Simulation summary

PBEsol on HSE06 geometries run on 4H-SiC (space group P63mc), Be on Si's site next to Mg on Si's site, 4H polytype, charge -1, spin 1/2, on the hexagonal site of Si and the hexagonal site of Si, about C1 symmetry, nucleus: Si with 4 C at 1.84 to 1.91 Å, 1.87 Å from the atom with the most spin (remark: may be spin-contaminated; the isotropic part lacks core polarization) finished: isotropic hyperfine interaction with the ²⁹Si nucleus = 16.4 MHz, silicon-29 dipolar hyperfine coupling constant (A∥ − A_iso)/2 = -1.66 MHz
DD-PBE0 on HSE06 geometries run on Si, Ga_Si-Ni_i associate, charge 0, spin 1/2, about Cs symmetry, nucleus: Si with 1 Ni at 2.31 Å and 4 Si at 2.35 to 2.46 Å, 2.31 Å from the atom with the most spin (remark: the isotropic part lacks core polarization) finished: isotropic hyperfine interaction with the ²⁹Si nucleus = -6.92 MHz, silicon-29 dipolar hyperfine coupling constant (A∥ − A_iso)/2 = -9.24 MHz
r2SCAN on HSE06 geometries run on β-Si3N4 (space group P63/m), vanadium incorporated on the silicon sublattice, charge -1, spin 1, about Cs symmetry, nucleus: Si with 4 N at 1.69 to 1.75 Å, 3.16 Å from the atom with the most spin, mean of 2 alike (remark: the isotropic part lacks core polarization) finished: isotropic hyperfine interaction with the ²⁹Si nucleus = -14.1 MHz, silicon-29 dipolar hyperfine coupling constant (A∥ − A_iso)/2 = -0.88 MHz
DD-PBE0 on HSE06 geometries run on zinc-blende Si0.5Ge0.5 (space group F-43m), Ga_Si-V_Si associate, an ordered alloy, charge 0, spin 1/2, about C1 symmetry, nucleus: Si with 4 Ge at 2.39 to 2.43 Å, 5.95 Å from the atom with the most spin (remark: the isotropic part lacks core polarization) finished: isotropic hyperfine interaction with the ²⁹Si nucleus = -22.3 MHz, silicon-29 dipolar hyperfine coupling constant (A∥ − A_iso)/2 = -5.12 MHz
PBEsol on HSE06 geometries run on alpha-quartz SiO2, Zr_Si-Li_i associate, charge 0, spin 1/2, about C2 symmetry, nucleus: Si with 4 O at 1.59 to 1.62 Å, 3.2 Å from the atom with the most spin, mean of 2 alike (remark: the isotropic part lacks core polarization) finished: isotropic hyperfine interaction with the ²⁹Si nucleus = 0.77 MHz, silicon-29 dipolar hyperfine coupling constant (A∥ − A_iso)/2 = -0.31 MHz